First-principles data

Compound & Symmetry & Case & Method & Remark & Result \\
\hline
free-standing fluorite (Fm-3m) CeO$_{2}$(100) slab with 6 cation layers & - & 1 O per face in a 29 Å² surface unit cell, each replaced with 2 Cl & r²SCAN+rVV10 & not checked against measurements & effective coordination number in cation layer 1 (counted from the surface, mean of both faces) 6.5; effective coordination number in cation layer 2 (counted from the surface, mean of both faces) 7.9; effective coordination number in cation layer 3 (counted from the surface, mean of both faces) 8.0 \\
monoclinic Ga$_{2}$O$_{3}$ & - & nearest-neighbor $\mathrm{Li_{Ga}}$–$\mathrm{Sn_{Ga}}$ pair, most stable configuration of each charge state & HSEsol & not checked against measurements & lowest principal value of the elastic dipole (positive if it expands the crystal) (charge -1, Fermi level at the valence band top) 8.8 eV; middle principal value of the elastic dipole (positive if it expands the crystal) (charge -1, Fermi level at the valence band top) 9.3 eV; highest principal value of the elastic dipole (positive if it expands the crystal) (charge -1, Fermi level at the valence band top) 10.8 eV \\
Ga_As defect near the interface between Al$_{2}$O$_{3}$ and As-terminated GaAs(001) & - & 6.5 Å into the GaAs from interface 2, the lower As-terminated (001) face of GaAs against Al2O3, at a site bonded to 4 Ga & DFT-r2SCAN & one site in one model; not converged with the cell's size; the same calculation in HSE06 missed its lab check & effective correlation energy U (charge 0) 0.81 eV; effective correlation energy U (charge -1) 0.36 eV \\
hydroxylated α-Al$_{2}$O$_{3}$ (0001) facet with bridge-bonded OH at a surface concentration of 15.3/nm² & - & C atom (in C2H5Al; bonded to 2 H and Al) of the adsorbed product of the step O-AlMe2* + O → O-AlMe(CH2)* + OH (earlier: AlMe3 monomer binds at O-H and loses Me as CH4), θ = 0.73 nm⁻² & HSE06 ΔSCF on r²SCAN+rVV10 geometries & not checked against measurements; the product may have lower forms; less sure, as electrons probably drifted into a level that the hole pulls down; about the mean of a spin-split line & core-level C 1s binding-energy shift (relative to C bonded to 3 H and Al in gaseous AlMe3) -1.29 eV \\
cristobalite-like GeSe$_{2}$ & #122 & point defect $\mathrm{Cr_{Ge}}$ & DFT-HSE06 & less sure for a partly filled d or f shell; a charge may not be stable; the host's gap may be too narrow; this method missed its lab check & transition level above valence band (+1/0) 0.01 eV \\
IrSi & Pnma & cleavage on the (100) plane, MnP-type structure, axes b < a < c, cut between atomic planes 0.76 Å apart, with Si outermost on both sides & DFT-r2SCAN & not checked against measurements & relaxed work of separation (both faces together, in the 1×1 cell) 5.53 J/m²; rigid work of separation (both faces together, unrelaxed) 5.73 J/m²; peak traction (in rigid separation) 44.3 GPa; opening at the peak traction 0.54 Å; rigid work of separation per broken bond 0.91 eV \\
InGaZnO$_{4}$ & - & primary O recoil, Ga/Zn-ordered layered cell with b shortest and c longest, coordinated by 2 Ga and 2 Zn, 182-atom cell, 0 K, kick direction [0.39 -1 -0.17], 62° off the closest bond direction, missing the O atom 4.2 Å downrange by 0.5 Å, one MD trajectory at 14.3 eV recoil energy & r²SCAN molecular dynamics & may be off, as a trajectory didn't conserve energy well & kinetic energy of the struck atom (at 312.65 fs) 0.04 eV \\
rutile GeO$_{2}$ & - & point defect $\mathrm{Cr_{Ge}}$, charge 0, spin 1, about D2h symmetry, nucleus: Cr with 6 O at 1.89 to 1.90 Å, part of the defect and with the most spin & PBEsol on HSE06 geometries & - & net spin on the atom (in its Voronoi cell) 1.896 electrons \\
reaction Rh(hfac)(CO)2* → Rh(CO)2* + hfac* on Rh(211) precovered with 4.5 Si per nm² & - & 1.78 nm² cell, hfac: hexafluoroacetylacetonate & RPBE//rev-vdW-DF2 & DFT didn't follow the whole path & activation barrier from the adsorbed reactant 0.32 eV; energy of the transition state relative to the gas-phase reactant -0.09 eV \\
pristine Ru(0001) & - & band of the bend of CH bonded to two C and two Ru (mixed with the bend of CH bonded to two C and Ru; the highest in wavenumber of 3 such; one mode per cell) at the reacting site after the step RuCp2 → C10H9Ru* + H* (RuCp2 dissociates at a C-H bond of a ring), slab model with a cell area of 1.0 nm² & r²SCAN+rVV10 & such values missed their lab check in r2SCAN+rVV10; the product may have lower forms & harmonic wavenumber 1250 cm-1; harmonic wavenumber with D in place of H 1076 cm-1 \\
a single Bi adatom at a B step (with a triangular microfacet) of Al(111) & - & - & transition-state theory on r²SCAN+rVV10 & this method missed its lab check on barriers & rate per path of hopping along the step's foot (25 °C) 1300 s⁻¹; rate per path of hopping along the step's foot (100 °C) 78000 s⁻¹; rate per path of hopping along the step's foot (250 °C) 8.4e+06 s⁻¹; rate per path of hopping along the step's foot (400 °C) 1.1e+08 s⁻¹ \\
ZnO & - & nearest-neighbor $\mathrm{Ag_{Zn}}$–$\mathrm{Na_{Zn}}$ pair, charge 0, spin 1, about Cs symmetry, nucleus: Zn with 4 O at 1.95 to 1.96 Å, 3.35 Å from the atom with the most spin, mean of 2 alike & DFT-HSE06 & the isotropic part lacks core polarization & isotropic ⁶⁷Zn hyperfine coupling a -5.61 MHz; axial ⁶⁷Zn hyperfine coupling b (A∥ = a + 2b) -0.65 MHz \\
SiC & #216 & shear plane (110), shear direction [1$\bar{1}$0], remaining stresses zero & DFT-r2SCAN & on a k-mesh that may miss the band edges & calculated band gap (at 38.5% shear strain) 0.00 eV; calculated band gap (at 42% shear strain) 0.00 eV; calculated band gap (at 45.5% shear strain) 0.00 eV; calculated band gap (at 49% shear strain) 0.00 eV; calculated band gap (at 52.5% shear strain) 0.00 eV; calculated band gap (at 56% shear strain) 0.00 eV \\
zinc-blende ZnS & F-43m & Gd on Zn's site, with the pure elements as reservoirs & r²SCAN with HSE06 band edges & the guest's 4f shell is frozen; not checked against measurements & formation energy with Fermi level in mid gap -1.71 eV; most stable charge with Fermi level in mid gap 1 e \\
F-terminated rutile TiO$_{2}$(110) with terminal and bridging fluorine densities of 5.2 and 5.2 nm⁻², respectively & - & etch step *TiF + *O + HF(g) + H2O(g) → *TiF-F + *O-H + H2O(g) (HF splitting its H-F bond over TiF and O, with H2O as the proton's relay), in-plane supercell area: 1.15 nm2 & rev-vdW-DF2//r²SCAN+rVV10 & not checked against measurements; an adsorbed atom ends beneath the surface; other bonds change too; sensitive to the slab's thickness; the surface is metastable, as it has a lower form & reaction energy (from the separated reactants to the separated products, at the best site found) 0.07 eV \\
antiferrodistortive SrTiO$_{3}$ & - & point defect $\mathrm{Pt_{Ti}}$, charge +1, spin 1/2, about C1 symmetry, nucleus: O with 1 Pt at 1.94 Å, 1 Ti at 2.04 Å and 3 Sr at 2.66 to 2.78 Å, 1.94 Å from the atom with the most spin & DD-PBE0 on HSE06 geometries & some of the distortion may be the host's own & isotropic ¹⁷O hyperfine coupling a -6.92 MHz; axial ¹⁷O hyperfine coupling b (A∥ = a + 2b) -19.2 MHz; quadrupole coupling eQVzz/h of ¹⁷O -6.68 MHz; net spin on the atom (in its Voronoi cell) 0.118 electrons \\
V$_{2}$N & #162 & vacancy-assisted Ti migration, substitutional on the V site, paired with a V vacancy, chemical potentials limited by the elemental phases or spontaneous vacancy formation, competing compounds neglected & optB86b-vdW on r²SCAN geometries & the same calculation in r2SCAN missed its lab check; a lower path may be missing; diffusion in real samples may be far faster & activation energy of diffusion with equilibrium vacancies (V-rich) 5.41 eV; activation energy of diffusion with equilibrium vacancies (N-rich) 3.76 eV \\
SiH$_{3}$CH$_{3}$ adsorbed on the Si-terminated TaSi$_{2}$(10$\bar{1}$2) surface pre-covered by 6.5 I nm⁻² & - & periodic surface cell of 1.53 square nanometres & rev-vdW-DF2 & a rough estimate, and no saddle; the path's top lies elsewhere & energy to press the molecule through the layer, relative to the gas 1.26 eV \\
single Pt adatom at an A step (with a square microfacet) of Zr(0001) & - & - & transition-state theory on PBEsol & the same calculation in r2SCAN+rVV10 missed its lab check on barriers & rate per path of hopping along the step's foot (25 °C) 5500 s⁻¹; rate per path of hopping along the step's foot (100 °C) 300000 s⁻¹; rate per path of hopping along the step's foot (250 °C) 2.8e+07 s⁻¹; rate per path of hopping along the step's foot (400 °C) 3.5e+08 s⁻¹ \\
clean In$_{0.5}$Ga$_{0.5}$As(110) slab & - & surface Ga atom (bonded to 3 As, and to Cl of the adsorbate; 0.4 Å below the adsorbate-free surface's top heavy atom) beside reacted Si2Cl6 (split into Cl5Si2 (on As) and Cl (on Ga)), θ = 0.69 nm⁻² & r²SCAN+rVV10 & the alloy is an ordered stand-in; other products may be lower & shortest bond length Ga-As 2.44 Å; longest bond length Ga-As 2.57 Å; bond length Ga-Cl (to the adsorbate) 2.20 Å \\
MgO & - & nearest-neighbor $\mathrm{Li_{Mg}}$–$\mathrm{Sc_{Mg}}$ pair, q = +1, S = 1/2, approximate Cs symmetry & DFT-HSE06 & HSE06, which gave the structure, may spread the hole too far & net spin on all the Li atoms 0.00 electrons; net spin on all the Mg atoms -0.03 electrons; net spin on all the O atoms 1.03 electrons; net spin on all the Sc atoms 0.00 electrons \\
initially bare Mo(110), then modified (added Cl: 4.8 per nm²) & - & recoil ejection of Mo from the surface, kick along the outward normal to the Mo atom, which has 10 Mo-Mo and 2 Mo-Cl bonds to the surface and lies 1.82 Å below the highest atom, 0.84 nm² cell at 0 K & PBEsol on r²SCAN geometries & the same calculation in r2SCAN missed its lab check on differences between elements' cohesive energies & frozen-atom removal energy (to take neutral Mo far away with every atom frozen) 8.68 eV \\
amorphous In-Ga mixed oxide with a molar In-to-Ga ratio of 2:1 & - & O atom (bonded to 1 In and 2 Ga; 2.67 Å from the defect) at interstitial H (charge -1; as a hydroxyl; nearest metals In at 2.4 Å, In at 2.5 Å, In at 2.5 Å, In at 2.6 Å and Ga at 3.0 Å) & HSE06 on r²SCAN geometries & such values missed their lab check; a learned potential made the glass; metals trap two of the electrons, and in HSE06 such forms are almost never as stable as charge +1; includes a lasting rearrangement of the glass & quadrupole coupling C_Q of ¹⁷O 6.07 MHz \\
monoclinic Hf$_{0.5}$Zr$_{0.5}$O$_{2}$ of space group P21/c doped with La (6.25% of cation sites) and Gd (6.25% of cation sites), compensated by vacancies on 3.12% of O sites & - & stress-free, Hf$_{14}$Zr$_{14}$La$_{2}$Gd$_{2}$O$_{62}$ SQS supercell, one configuration & DFT (LDA) & not checked against measurements; 4f levels left out & calculated band gap (counting any defect levels) 3.40 eV \\
aqueous cleavage of the Si-O bond of Si(OH)2-O in the ring Si(OH)2O(SiH2O)4 (a cluster model of SiO2) by HF2⁻ with NH4⁺ & - & 3 additional explicit water molecules, 1 M preassociated etchant, associative pathway & r²SCAN-D4/SMD//B3LYP-D4 & this method missed its lab check; the change with temperature is unreliable & log10 of the Eyring rate per bond in s⁻¹ (80 °C, 1 mol/L of preassociated etchant) 5.6 \\
amorphous In-Ga-Zn-O (In:Ga:Zn = 1:3:2) & - & Ga atom (bonded to 4 O; 3.54 Å from the defect) at an O vacancy with one H 2.5 Å away (charge -1; as H on metal; the missing O was bonded to 2 In, 1 Ga and 1 Zn; the metals nearest to the vacant site are In at 1.8 Å, In at 1.9 Å, Ga at 2.3 Å, Zn at 2.5 Å and Zn at 3.7 Å) & DFT-r2SCAN & not checked against measurements; a learned potential made the glass; metals trap two of the electrons, and in HSE06 such forms are almost never as stable as charge +1; without the cell's charged background, about 0.2 eV higher per unit of positive charge; with the core hole its sign may differ & initial-state Ga 1s binding-energy shift (relative to its element's mean in the defect-free film) -0.08 eV; initial-state Ga 1s binding-energy shift (relative to the same atom without the defect) -0.20 eV \\
rhombohedral LaAlO$_{3}$ & - & point defect $\mathrm{Ru_{La}}$ & DFT-r2SCAN & this charge state isn't settled & distance from the Ru atom to its nearest neighbour, O (charge +3) 1.66 Å; displacement of the Ru atom from the lattice site (charge +3) 0.80 Å \\
substitutionally Zr-doped MgZnO$_{2}$ (Pmc21, 6.25% of Zn sites, 1.3×10²¹ cm⁻³) & - & ordered alloy, neutral dopants in a periodic supercell, undoped r2SCAN lattice parameters, without SOC & LAK on r²SCAN geometries & not checked against measurements & calculated mean energy of the impurity band in the gap (above the valence band edge) 2.94 eV; calculated bottom of the impurity band in the gap (above the valence band edge) 2.49 eV; calculated top of the impurity band in the gap (above the valence band edge) 3.04 eV; filling of the impurity band in the gap 100 %; share on Zr of the impurity band in the gap 3 %; share on Zr's neighbors of the impurity band in the gap 2 % \\
wurtzite AlN & P63mc & C on N's site next to Ge on Al's site, charge -1, spin 1/2, about Cs symmetry, nucleus: Al with 4 N at 1.85 to 1.91 Å, 3.16 Å from the atom with the most spin, mean of 2 alike & DD-PBE0 on HSE06 geometries & this charge is never the stable one; rough, as it's sensitive to the k-mesh; the isotropic part lacks core polarization & isotropic ²⁷Al hyperfine coupling a 10.3 MHz; axial ²⁷Al hyperfine coupling b (A∥ = a + 2b) 1.18 MHz \\
cubic Y2O3 & Ia-3 & Ca on Y's site, on the Y site with 6 O neighbours at a mean 2.28 Å, net spin 1 μB at charge 0 and 0 μB at charge -1 & HISS + one-dimensional multiphonon theory with HSE06 coupling & the same atoms are lower as another defect; the host also self-traps holes; from an extrapolated curve; near or past the s-wave limit, so it only shows fast capture; such values missed their lab check badly, and real capture can be far faster & direct multiphonon capture cross-section at 300 K (hole capture at charge -1) 2e-13 cm² \\
HfSiO4 & I41/amd & N on O's site next to Ti on Hf's site, charge 0, spin 1/2, about Cs symmetry, nucleus: O with 1 Si at 1.64 Å, 1 Ti at 2.02 Å and 1 Hf at 2.30 Å, 2.91 Å from the atom with the most spin, mean of 2 alike & PBEsol on HSE06 geometries & - & isotropic ¹⁷O hyperfine coupling a -2.69 MHz; axial ¹⁷O hyperfine coupling b (A∥ = a + 2b) -3.38 MHz; quadrupole coupling eQVzz/h of ¹⁷O -2.98 MHz; net spin on the atom (in its Voronoi cell) 0.021 electrons \\
amorphous In-Ga-Zn oxide (In:Ga:Zn = 4:1:1) & - & 10 non-hydroxyl O atoms (those within 4 Å of the defect) at interstitial H (charge -1; as a hydroxyl; nearest metals In at 2.5 Å, In at 2.5 Å, Zn at 2.5 Å, In at 2.8 Å and In at 3.0 Å) & DFT-r2SCAN & not checked against measurements; a learned potential made the glass; metals trap two of the electrons, and in HSE06 such forms are almost never as stable as charge +1; includes a lasting rearrangement of the glass; without the cell's charged background, about 0.2 eV higher per unit of positive charge & mean initial-state O 1s binding-energy shift (relative to the same atoms without the defect) 0.13 eV \\